Computed values

Hf2CSe (P63/mmc) | WC | density of states within about 0.2 eV of the Fermi energy: 0.175 states/eV per atom
orthorhombic NbGeW2Si2 (Amm2) | hybrid DFT (HSE06) | calculated Eg: 0.00 eV
C4H9NO2S (P-1) | GW (G0W0@PBEsol) | calculated Eg: 7.45 eV
cubic MoMnFeZn (F-43m) | r²SCAN+SOC (remark: doubtful) | magnetic moment: 1.22 μB per atom
tetragonal TeO2F2 (P4/mmm) | HSE06+BSE | binding energy Eb of the lowest-energy direct exciton: 1.423 eV | lowest optically allowed excitonic transition energy: 2.338 eV | strong optical absorption onset E_onset at 10 μm⁻¹: 2.247 eV
rhombohedral ZnInAsSe (R3m), under biaxial strain of +3% in the (0001) plane | DFT (r2SCAN) | atomic volume: 26.9 Å^3/atom
Ir2CoNiAl4 (P4mm) | DFT (r2SCAN) | density of states within about 0.2 eV of the Fermi energy: 0.250 states/eV per atom | spin polarization ratio near the Fermi energy: 22.10 % | largest atomic spin magnetic moment: 0.901 μ_B
orthorhombic BaCaZn2Sn2 (Imm2), 1 GPa | DFT (r2SCAN) | longest Ba–neighbour distance in the first coordination sphere: 3.538 Å | dilatation ΔV/V: -2.396 %
monoclinic Hf5Fe (C2/m), uniaxially strained by +1% along [001] | DFT (PBEsol) | atomic volume: 19.4 Å^3/atom
TaNbN2 (P-3m1), +1.5% biaxial strain in the (11-20) plane | DFT (PBEsol) (remark: doubtful) | average band velocity magnitude at EF: 4.564 10⁵ m/s
monoclinic Ge2ZrF8 (C2/m), uniaxially strained by +0.5% along [010] | r²SCAN+rVV10 (remark: doubtful) | direction-averaged hole mass mh (harmonic mean): 1.572 m₀
rhombohedral SrMnO3 (strontium manganite) (R-3c), moments aligned ferromagnetically | hybrid DFT (HSE06) | magnetic moment: 0.60 μB per atom
orthorhombic GeSi5C5Sn (Pmm2) | TM | R(589 nm): 21.33 % | index of refraction at 589 nm: 2.637 | 589 nm extinction coefficient: 0.424 | index of refraction at 193 nm: 2.442 | 193 nm extinction coefficient: 2.476
Re2S2TeSe (Imm2) | PET-MAD-S 1.6 (machine-learned potential) | enthalpy of formation: -0.53 eV per atom
tetragonal Zr3Co2Cu (P4/mmm) | DFT (r2SCAN) | density: 7.739 g/cm^3 | mean nearest-neighbor separation: 2.753 Å | unit-cell edge length a: 3.197 Å | length of lattice vector c: 9.556 Å | average distance from the Co site to its 8 nearest neighbors: 2.742 Å
tetragonal HfPdCu (I4mm), (110)-plane biaxial strain: -1.5%, cell clamped out of plane | hybrid DFT (HSE06) | density of states within about 0.2 eV of the Fermi energy: 0.280 states/eV per atom | average band velocity magnitude at EF: 6.598 10⁵ m/s | strain energy Es: 9.380 meV/atom | direction-averaged in-plane stress σip (positive for tension): -6.507 GPa
trigonal FeCoGa (P3m1), constrained to the FeCoAl lattice | DFT (PBEsol) | magnetic moment: 0.78 μB per atom
AuPt5 (C2/m), at 16 GPa | DFT (r2SCAN) | density of states within about 0.2 eV of the Fermi energy: 1.315 states/eV per atom | VRH shear modulus G: 69.30 GPa | aggregate Young's modulus Y (VRH): 194.4 GPa | Hill-averaged Poisson ratio: 0.403 | longitudinal acoustic velocity (polycrystalline average): 4.407 km/s | polycrystalline transverse sound velocity: 1.777 km/s
Fe3Co4Si (P4/mmm) | MS-PBEl | magnetic moment: 1.91 μB per atom
Mg5Zr4 (I4/mmm), +2% biaxial strain in the (110) plane, other dimensions held | EAM (force field) | strain energy Es: 9.051 meV/atom | direction-averaged in-plane stress σip (positive for tension): 3.080 GPa
trigonal PbSrSc4O8 (P-31m) | DFT (r2SCAN) | atomic volume: 16.6 Å^3/atom
trigonal Zr2Ni4ZnAl (P-3m1) | DFT (r2SCAN) | bulk modulus B0: 159 GPa
AuI3 (P21/c) | HSE06+D3(BJ) (remark: doubtful: it includes the strain energy of another functional's geometry) | enthalpy of formation: -0.31 eV per atom
monoclinic ScTaMo4 (C2/m) | DFT (r2SCAN) | average distance from the Ta site to its 8 nearest neighbors: 2.840 Å